DFT results

We ran PET-OMat-S (machine-learned potential) on MnCoSb4 (space group P2/m, No. 10) and found that its bulk modulus is 89 GPa.
We ran GGA-PBE on PbSrTi2O6 (space group Pmm2, No. 25) and found that its bulk modulus is 59 GPa.
When ThRu2Ge2 (space group I4/mmm, No. 139) is calculated with GGA-PBEsol, the bulk modulus is 169 GPa.
We ran GGA-PBE on hcp Hf (space group P63/mmc, No. 194) and found that its bulk modulus is 109 GPa. As measured, Hf (P63/mmc) has a bulk modulus of 109 GPa (hcp, polycrystal, 298 K).
When Sn3Pb3Si2 (space group P3m1, No. 156) is calculated with SevenNet-l3i5 (machine-learned potential), the bulk modulus is 40 GPa.
When orthorhombic GeS (space group Pnma, No. 62) is calculated with rVV10, the bulk modulus is 31 GPa. Experiment gives GeS (Pnma) a bulk modulus of 40.7 GPa (alpha-SnS type).
When NbSnS4 (space group P-3m1) is calculated with PBE+D3(BJ), the bulk modulus is 43 GPa.
When Al4Sb3Bi (space group P-4m2, No. 115) is calculated with GGA-PBE, the bulk modulus is 47 GPa.